Calculated properties

Si32P4O74 model of phosphosilicate glass with one phosphorus atom per eight silicon atoms, reaction P-O + CH3OH → P-OCH3 + H-O of one molecule with one P-O bond, single site picked for low TS energy, d(P–O) = 1.59 Å, attacked P coordination 4 O, leaving O coordination 1 P + 1 Si, ∠P–O–Si = 136° by PBE0-D3(BJ) on r2SCAN+rVV10 geometries (remark: not checked against measurements; the glass is a bond-switching model) -> ΔE(free molecule + empty glass → pre-reaction complex) -0.45 eV
amorphous-phase Al3O3N, reaction Al-O + NH3 → Al-NH2 + H-O of one molecule with one Al-O bond, for a single 1.98 Å bond selected for its low transition-state energy, attacked Al coordinated by 4 O and 1 N, leaving O by 3 Al at 89° and 138° to that bond by PBE0-D3(BJ) on r2SCAN+rVV10 geometries (remark: not checked against measurements; a learned potential made the glass; other bonds change too; the search is unsure in glasses with a metal) -> ΔE(free molecule + empty glass → pre-reaction complex) 0.24 eV
amorphous SiOₓ with x = 1.5 (modelled as Si44O66), reaction Si-Si + HCl → Si-Cl + H-Si of one molecule with one Si-Si bond, at one 2.42 Å bond picked for a low product, with the attacked Si bonded to 2 O and 2 Si, and the leaving Si to 2 O and 2 Si at angles of 102°, 111° and 117° to the bond by r2SCAN+rVV10 (remark: not checked against measurements; the glass is a bond-switching model) -> ΔE(free molecule + empty glass → pre-reaction complex) -0.22 eV
a-SiOC (9 at.% C, H-free, Si42C10O64 supercell), reaction Si-C + CH3OH → Si-OCH3 + H-C of one molecule with one Si-C bond, at one bond of length 1.94 Å chosen for a low saddle-point energy, nearest neighbours 3 O and 1 C for the attacked Si and 4 Si for the leaving C (at 106°, 110° and 114° relative to the bond) by rev-vdW-DF2 on r2SCAN+rVV10 geometries (remark: not checked against measurements; the glass is a bond-switching model) -> ΔE(free molecule + empty glass → pre-reaction complex) -0.67 eV
hydrogenated amorphous silicon carbide (a-SiC:H, 42 at.% H, Si40C44H60 cell), reaction Si-H + H2S → Si-SH + H2 of one molecule with one Si-H bond, single site chosen for low TS energy, bond length: 1.5 Å, attacked Si coordination: 1 H + 3 C, leaving H coordination: 1 Si by r2SCAN on r2SCAN+rVV10 geometries (remark: not checked against measurements; the glass is a bond-switching model) -> ΔE(free molecule + empty glass → pre-reaction complex) 0.30 eV
SiOCN glass (H atomic fraction 11%, model stoichiometry Si40O40N18C10H14), reaction Si-N + H2S → Si-SH + H-N of one molecule with one Si-N bond, at one 1.74 Å bond picked for a low transition state, with the attacked Si bonded to 1 O, 1 N and 2 C, and the leaving N to 1 H and 2 Si at angles of 113° and 121° to the bond by PBE0-D3(BJ) on r2SCAN+rVV10 geometries (remark: not checked against measurements; the glass is a bond-switching model) -> ΔE(free molecule + empty glass → pre-reaction complex) -0.47 eV
amorphous-phase GeS2, reaction S-S + NH3 → S-NH2 + H-S of one molecule with one S-S bond, bond length 2.02 Å at one typical site, S under attack bonded to 1 S and 1 Ge, leaving S to 1 S and 1 Ge, inclined 105° to the bond by r2SCAN+rVV10 (remark: not checked against measurements; a learned potential made the glass) -> ΔE(free molecule + empty glass → pre-reaction complex) -0.37 eV
amorphous-phase ZnSnO3, reaction Sn-O + NH3 → Sn-NH2 + H-O of one molecule with one Sn-O bond, at a representative 2.06 Å Sn–O bond, with the attacked Sn coordinated by 6 O, and the leaving O by 2 Zn and 2 Sn at 91°, 98° and 104° to that bond by r2SCAN on r2SCAN+rVV10 geometries (remark: not checked against measurements; a learned potential made the glass; other bonds change too; the search is unsure in glasses with a metal; includes a lasting rearrangement of the glass) -> ΔE(free molecule + empty glass → pre-reaction complex) 1.66 eV